Crystal & Symmetry & Case & Theory & Remark & Surface energy [J/m2] \\
\hline
ordered Cd0.5Zn0.5Se & P3m1, #156 & (11-20) surface plane, 6.2-Å-thick slab & DFT (PBEsol) & - & 0.3 \\
Pb3SeTe2 & Immm & (001) surface, 13.4 Å film & DFT (PBE) & doubtful: it includes the strain energy of another functional's geometry & 0.3 \\
HfThSi2O8 & I-4m2, #119 & (100) surface plane, 6.9-Å-thick slab & r²SCAN+rVV10 & - & 1.1 \\
rock salt indium mononitride & - & (001) surface plane, 4.6-Å-thick slab & DFT (PBEsol) & - & 0.9 \\
TaNiSi & F-43m, #216 & (110) surface plane, 7.9-Å-thick slab & DFT (PBEsol) & - & 2.1 \\
InBr & Cmcm & (010) surface, 18.1 Å film & PET-MAD-S 1.6 (machine-learned potential) & - & 0.1 \\
tetragonal tungstia & P4/ncc, #130 & (100) surface plane, 10.5-Å-thick slab & DFT (PBE) & doubtful: it includes the strain energy of another functional's geometry & 0.8 \\
ordered Cs0.5Rb0.5Cl & P-3m1, #164 & (10-10) surface plane, 12.0-Å-thick slab & PET-OMAD-S (machine-learned potential) & - & 0.2 \\